Simulation summary

SevenNet-l3i5 (machine-learned potential) run on tetragonal BaIr4Si4 (No. 87), antimony dopant on a silicon site, 1 out of 12 finished: energy of substitution = 1.6 eV
r2SCAN run on Fe4CoPtNi2 (Pmm2), Cu substituting for Fe (next to 4 Co, 4 Fe, 2 Ni and 2 Pt), 1 in 16 (remark: doubtful: the cells may differ in a second way, such as a distortion that only some of them made, so their differences needn't come from the stated change) finished: energy of substitution = 0.3 eV
r2SCAN run on CuAl5 (P4/mmm), Ga substituting for Al (site 1 of 3), 1 in 20 finished: energy of substitution = 0.1 eV
MACE-MPA-0 (machine-learned potential) run on tetragonal CuO (No. 131), gold dopant on a copper site, 1 out of 16 finished: energy of substitution = 1.3 eV
r2SCAN run on Mg2YAu (F-43m), Sc substituting for Y, 1 in 8 finished: energy of substitution = 0.1 eV
PBEsol run on rhombohedral Li4SrAs2 (No. 166), bismuth dopant on an arsenic site, 1 out of 14 finished: energy of substitution = 0.9 eV
r2SCAN run on tetragonal BaRu2AsP (No. 107), germanium dopant on an arsenic site, 1 out of 5 finished: energy of substitution = 0.7 eV
PBEsol run on rock-salt NbC, indium dopant on a niobium site, 1 out of 16 finished: energy of substitution = 5.5 eV